Computed values

Crystal  Case  Functional  Remark  Domain wall energy density [mJ/m²]  Domain-wall migration barrier for a one-step shift of the whole wall, with O staying in its cation tetrahedron [mJ/m²]  Polarization change across the domain wall, O staying in its cation tetrahedron [μC cm⁻²]
180° domain wall of (010) orientation in HfO2 in its polar orthorhombic Pca2_1 structure  with the tetragonal pattern reversed and the polar layers in register, which is locally Pbca, at -3% biaxial strain across the polar axis  DFT-r2SCAN  not checked against measurements  -91.5  470.5  124.2